Simulation summary

Pb$_{4}$S$_{3}$Se$_{2}$Sn (I4mm, no. 107) by PET-OMAD-S (machine-learned potential) -> volume 26.4 Å3/atom
gold diantimonide (AuSb$_{2}$) (Pnnm, no. 58) by HSE06 (remark: without LO-TO splitting) -> highest phonon wavenumber at q = 0 (without LO–TO splitting) 164 cm⁻¹